DFT results

At the r2SCAN+rVV10 level, BaSrZrS4 (I4mm) shows a basal-plane hole effective mass of 1.4 m_e and a hole eff. mass (c direction) of 0.53 m_e. According to r2SCAN+rVV10, Cs2H4TeO6 (C2/c) has a hole mass along an axis tilted 5° from [10−1] of 37 m_e and a hole effective mass along the b axis of 37 m_e. According to r2SCAN+U, CeUCl6 (P-6) has a hole eff. mass (c direction) of 6.1 m_e. According to r2SCAN+rVV10, Mg2In2Se5 (P-3m1) has a basal-plane hole effective mass of 1.3 m_e. According to r2SCAN+rVV10, RbPbPS4 (P2_12_12_1) has a hole effective mass along the b axis of 1.8 m_e, a hole effective mass along the a axis of 4.0 m_e and a hole eff. mass (c direction) of 37 m_e. According to r2SCAN+rVV10, CsMg4SbAs2 (P4/mmm) has a basal-plane hole effective mass of 1.8 m_e and a hole eff. mass (c direction) of 0.91 m_e. At the DFT (r2SCAN) level, BaPd(SO4)2 (C2/m) shows a hole effective mass along the b axis of 1.9 m_e. At the r2SCAN+rVV10 level, Tl3Dy3PaS8 (R-3m) shows a basal-plane hole effective mass of 34 m_e and a hole eff. mass (c direction) of 22 m_e. At the r2SCAN+rVV10 level, Ca4Sb2S (I4/mmm) shows a basal-plane hole effective mass of 0.86 m_e and a hole eff. mass (c direction) of 0.22 m_e. At the r2SCAN+rVV10 level, NaAuI2 (R-3m) shows a basal-plane hole effective mass of 1.8 m_e and a hole eff. mass (c direction) of 1.1 m_e. According to DFT (r2SCAN), CaC2-III (C2/m) has a mh* (6° from c) of 2.5 m_e, a valence-band hole effective mass at an angle of 6° to the reciprocal axis a* of 3.8 m_e and a hole effective mass along the b axis of 8.7 m_e. At the r2SCAN+U level, CoAlW2O8 (P-1) shows a hole effective mass at 10° from the b axis of 5.1 m_e and a valence-band hole effective mass at an angle of 10° to the reciprocal axis a* of 12 m_e. According to r2SCAN+rVV10, Ac2NSeBr (C2/m) has a hole effective mass along the b axis of 0.80 m_e and a hole effective mass along the a axis of 7.3 m_e. At the r2SCAN+rVV10 level, PdSnSe3 (C2/m) shows a hole mass along an axis tilted 13° from [101] of 0.64 m_e, a hole mass along an axis tilted 14° from [10−1] of 1.2 m_e and a hole effective mass along the b axis of 1.3 m_e. According to DFT (r2SCAN), Ga2Si2O7 (C2/m) has a hole effective mass at 3° from the a axis of 1.8 m_e, a hole effective mass at 3° from the c* axis of 6.2 m_e and a hole effective mass along the b axis of 7.1 m_e. According to DFT (r2SCAN), Ca2Si5N8 (P21) has a hole mass along an axis tilted 17° from [10−1] of 1.4 m_e, a hole effective mass along the b axis of 5.4 m_e and a valence-band hole effective mass at an angle of 23° to the reciprocal axis a* of 6.4 m_e. At the DFT (r2SCAN) level, LaBi5O9 (Cm) shows a hole effective mass along the b axis of 1.2 m_e. At the r2SCAN+rVV10 level, Mo2SeS3 (P3m1) shows a basal-plane hole effective mass of 0.74 m_e and a hole eff. mass (c direction) of 1.2 m_e. At the DFT (r2SCAN) level, Cd2VO3(PO4) (Cm) shows a hole mass along an axis tilted 26° from [101] of 1.2 m_e, a hole effective mass along the b axis of 3.0 m_e and a hole mass along an axis tilted 4° from [10−1] of 7.8 m_e. At the DFT (r2SCAN) level, Cs3(B12H12)Cl (R-3m) shows a basal-plane hole effective mass of 3.5 m_e and a hole eff. mass (c direction) of 4.1 m_e. According to r2SCAN+rVV10, Li2PuI6 (P-31m) has a basal-plane hole effective mass of 2.8 m_e and a hole eff. mass (c direction) of 11 m_e. According to DFT (r2SCAN), Pb2UO2(TeO3)3 (P2_1/c) has a hole effective mass along the b axis of 4.6 m_e, a mh* (14° from c) of 12 m_e and a valence-band hole effective mass at an angle of 14° to the reciprocal axis a* of 14 m_e. At the r2SCAN+rVV10 level, Cs2NaLuAs2 (Ibam) shows a hole eff. mass (c direction) of 0.70 m_e, a hole effective mass along the a axis of 1.1 m_e and a hole effective mass along the b axis of 23 m_e. At the r2SCAN+rVV10 level, Sr2MgBr6 (P2_1/c) shows a mh* (13° from c) of 0.99 m_e, a hole effective mass along the b axis of 3.1 m_e and a valence-band hole effective mass at an angle of 13° to the reciprocal axis a* of 3.4 m_e. At the r2SCAN+rVV10 level, Sr(NH3)2Br2 (C2/m) shows a hole mass along an axis tilted 17° from [101] of 2.1 m_e, a hole effective mass along the b axis of 3.8 m_e and a hole mass along an axis tilted 25° from [10−1] of 5.4 m_e. According to r2SCAN+U, Tl2BiFeO6 (C2/c) has a hole effective mass along the b axis of 3.5 m_e, a hole effective mass at 16° from the c* axis of 5.2 m_e and a hole effective mass at 16° from the a axis of 11 m_e. At the DFT (r2SCAN) level, ZrO2 (P42/nmc) shows a basal-plane hole effective mass of 3.8 m_e and a hole eff. mass (c direction) of 0.89 m_e. According to DFT (r2SCAN), CsKF3 (P2_1/m) has a hole effective mass at 11° from the a axis of 24 m_e and a hole effective mass along the b axis of 41 m_e. According to r2SCAN+U, SrAg2MnV2O8 (C2/c) has a valence-band hole effective mass at an angle of 5° to the reciprocal axis a* of 2.5 m_e, a hole effective mass along the b axis of 5.9 m_e and a mh* (5° from c) of 7.5 m_e. At the r2SCAN+rVV10 level, C10H8CdCl2I2N2 (P2_1/c) shows a hole effective mass along the a axis of 0.29 m_e. According to r2SCAN+rVV10, Cs2SeCl2F4 (I4/mmm) has a basal-plane hole effective mass of 29 m_e and a hole eff. mass (c direction) of 0.36 m_e. At the DFT (r2SCAN) level, BiCuO2 (P6_3/mmc) shows a basal-plane hole effective mass of 2.7 m_e and a hole eff. mass (c direction) of 0.89 m_e.